Crystal & Method & Remark & Result \\
\hline
Mg0.1875Zn0.8125O/ZnO on GaN(10−10) & HSE06+SOC & - & conduction band offset E_c(second layer) − E_c(first layer) -0.233 eV; calculated bandgap of the first layer 2.85 eV; calculated bandgap of the second layer 2.47 eV \\
InAs/Al0.3125In0.6875As heterostructure on In0.625Al0.375As(001) & HSE06+SOC & - & conduction band offset E_c(second layer) − E_c(first layer) 0.429 eV; valence band offset E_v(first layer) − E_v(second layer) 0.242 eV; calculated bandgap of the first layer 0.319 eV; calculated bandgap of the second layer 0.990 eV \\
ZnTe/Zn0.125Mg0.875S0.375Te0.625 heterostructure on GaSb(001) & HSE06+SOC & - & conduction band offset E_c(second layer) − E_c(first layer) -0.180 eV; valence band offset E_v(first layer) − E_v(second layer) 0.825 eV; calculated bandgap of the first layer 1.96 eV; calculated bandgap of the second layer 2.60 eV \\
β-AlGaO3/β-Al0.5In0.25Ga1.25O3 heterostructure on β-Ga2O3(010) & a dielectric-dependent hybrid+SOC & - & conduction band offset E_c(second layer) − E_c(first layer) -0.854 eV; calculated bandgap of the first layer 6.12 eV; calculated bandgap of the second layer 5.17 eV \\
In0.1875Al0.0625Ga0.75As/In0.125Al0.1875Ga0.6875As0.75Sb0.25 heterostructure on GaAs(001) & HSE06+SOC & - & conduction band offset E_c(second layer) − E_c(first layer) 0.236 eV; valence band offset E_v(first layer) − E_v(second layer) -0.294 eV; calculated bandgap of the first layer 1.12 eV; calculated bandgap of the second layer 1.06 eV \\
GaP0.3125As0.6875/Al0.1875Ga0.8125As0.1875P0.8125 heterostructure on GaAs(001) & HSE06+SOC & - & conduction band offset E_c(second layer) − E_c(first layer) -0.0899 eV; valence band offset E_v(first layer) − E_v(second layer) 0.248 eV; calculated bandgap of the first layer 1.55 eV; calculated bandgap of the second layer 1.71 eV \\
GaSb/In0.625Ga0.375As0.5Sb0.5 heterostructure on GaSb(001) & HSE06+SOC & - & conduction band offset E_c(second layer) − E_c(first layer) -0.537 eV; valence band offset E_v(first layer) − E_v(second layer) 0.199 eV; calculated bandgap of the first layer 0.589 eV; calculated bandgap of the second layer 0.251 eV \\
SrGe0.5Hf0.5O3/LaAlO3 heterostructure on LSAT(001) & a dielectric-dependent hybrid+SOC & this method failed a lab check: barrier for electrons & conduction band offset E_c(second layer) − E_c(first layer) -1.32 eV \\